DFT results

Calculations on 1/6[11-2](111) slip in Ni3 Si1 (Pm-3m, #221) (interplanar spacing 2.00 Å at the slip plane) with RPBE on r2SCAN geometries (remark: not checked against measurements) yield a fault energy after the whole slip (relaxed only along the normal) of 604 mJ/m². With LDA on r2SCAN geometries, we obtain for 1/2[1-11](110) slip in Al1 Ir1 (Pm-3m, #221) (εzz = +3% (z ∥ plane normal), enthalpy at the corresponding fixed σzz) (remark: not checked against measurements) a fault energy after the whole slip (relaxed only along the normal) of 984 mJ/m².